A Ga atom (neighbours O at 1.89, 1.97, 1.98 and 2.04 Å; H at 1.57 Å; nearest metal Zn at 2.67 Å; 1.57 Å from the defect) at interstitial H (charge -1; as H on metal; nearest metals Ga at 1.6 Å, In at 2.5 Å, In at 2.8 Å, In at 3.1 Å and Ga at 3.2 Å) in amorphous InGaZnO₄ was studied in DFT (r2SCAN) (remark: such values missed their lab check; a learned potential made the glass; usually not the lowest form at this charge), where its quadrupole coupling C_Q of ⁷¹Ga equals -27.6 MHz and its field-gradient asymmetry η equals 0.55.